[DFT-r2SCAN] Ca2Pd2Ru2Si3Ge [C2]: mean distance from Ge to its 5 nearest neighbours = 2.492 Å, mean distance from Si to its 5 nearest neighbours = 2.428 Å
[DFT-r2SCAN] CaZn2SiGe [Cmcm, no. 63]: mean distance from Ge to its 5 nearest neighbours = 2.533 Å